1. monoclinic In2AlPAs2 in Pm, monoclinic: MACE-MPA-0 (machine-learned potential) mean atomic volume 26.3 A^3/atom